First-principles data

According to MS2, monoclinic tristrontium tungstate (Sr3WO6) (C2/m) (-1% (010) biaxial strain) has a calculated bandgap of 3.21 eV.
According to HSE06, rhombohedral In3ScO6 (R-3) ([11-20]–[0001] shear strain: +1.8%) has a calculated bandgap of 3.40 eV.
At the HISS+SOC level, monoclinic Pt2AgAuGa4 (Pm) (+2% (010) biaxial strain) shows a calculated bandgap of 0.00 eV.
According to LDA, tetragonal Ag2BaNb2O7 (I4/mmm) has a calculated bandgap of 1.14 eV.
At the N12-SX level, hexagonal Hf2Zr2Al3 (P6/mmm) shows a calculated bandgap of 0.00 eV.
At the HSE06 level, trigonal RhSn4 (P3121) (+1% (11-20) biaxial strain) shows a calculated bandgap of 0.00 eV.
According to M08-HX, B2AsBi (R3m) (remark: doubtful) has a calculated bandgap of 2.64 eV.
At the HSE06+D3(BJ) level, monoclinic C4H9NO4Se (Pc) shows a calculated bandgap of 5.15 eV.